Simulation summary

formula & space group & case & functional & result & experiment \\
\hline
AgCuBr₂ & I4̄2d, #122 & - & HSEsol & volume 26 Å³ per atom & - \\
beta-W & - & - & GGA-PBE & mass density 18.63 g cm⁻³; energy relative to competing phases 90 meV per atom; cohesive energy 8.31 eV per atom; DOS at E_F 0.34 per eV per atom & density 19.1 g/cm³ (β (A15, Cr3Si type), pycnometric); W (bcc, Im-3m): cohesive energy 8.9 eV per atom \\
LiPdVO₄ & Imma, #74 & - & r²SCAN & calculated energy gap 1.2 eV & - \\
PrIrPtB & P3₂12, #153 & no spin & GGA-PBE & volume 17 Å³ per atom & - \\
CsPO₂F₂ & I4₁md, #109 & - & r2SCAN+rVV10 & mass density 3.53 g cm⁻³; energy relative to competing phases 28 meV per atom; cohesive energy 4.70 eV per atom & - \\
ZnW₂O₄ & Fd3̄m, #227 & - & r²SCAN & volume 11 Å³ per atom & - \\
BaMg(OH)4 & P4/nmm & - & r²SCAN & net magnetic moment μ 0.0 μB per atom & - \\
PtSnSb₂ & Immm, #71 & - & GGA-PBE & net magnetic moment μ 0.0 μB per atom & - \\